Computed values

the aqueous oxidation of the Si-Ge bond of SiH3-GeH3 (a cluster model of SiGe) by peracetic acid with HF, 3 further explicit waters, etchant at 1 mol/L, its parts already together, one-step oxidation | LC-ωPBE-D3(BJ)/SMD//B3LYP-D4 (remark: this method missed its lab check; the change with temperature is unreliable; ωB97M-V's barriers for Ge and SiGe are far above those from measured etch rates) | log₁₀(k_TST/s⁻¹) per bond (80 °C, [preassociated etchant] = 1 M) -8.7
HCl attack on a TiF3-OTi(OH)3 cluster representing TiO2 with Ti–O bond rupture in aqueous medium, extra explicit H2O: 3, etchant: 1 mol/L, preassociated, pathway: metal binds incoming ligand first | ωB97M-V/SMD//B3LYP-D4 (remark: this method missed its lab check; the metal has fewer neighbors than in many solids, so may react far more easily than its film; the metal may hold too few waters; ωB97M-V's barriers on metals are below measured ones; forms with a further bridge, which can be much lower, were left out) | log₁₀(k_TST/s⁻¹) per bond (25 °C, [preassociated etchant] = 1 M) 1.8